Computed values

## Ag2B2S3Se [C2], C2 order with 46% unlike pairs
DFT-HSE06 results
remark: doubtful: a label or description may not fit the structure that was computed
theoretical band gap Eg: 2.77 eV

## wolframite-type gallium tantalate
DFT-HSE06 results
remark: doubtful
hole effective mass mh* harmonically averaged over directions: 1.303 m_e

## ZnLaCa [I4mm], -1.6% [100] uniaxial strain
vdW-DF-C09 results
density of states within about 0.2 eV of the Fermi energy: 0.765 states/eV per atom
average electron speed at the Fermi level: 3.187 10⁵ m/s
strain-induced change in total energy: 0.810 meV atom⁻¹
uniaxial tensile stress (negative in compression): -0.765 GPa

## Ge6Si5C5 [Cm]
DFT (LDA) results
remark: doubtful: it includes the strain energy of another functional's geometry
E_form: 0.48 eV/atom